Computed values

Ni3Co(0001) surface (P6_3/mmc, no. 194) (4.0 Å thin film) was studied in WC (remark: doubtful: it includes the strain energy of another functional's geometry), where its surface energy equals 2.24 J/m².